Ti<sub>4</sub>Co<sub>3</sub>(0001) surface (P6<sub>3</sub>/m, #176), 6.3-Å-thick slab / DFT-r2SCAN / work function φ: 4.1 eV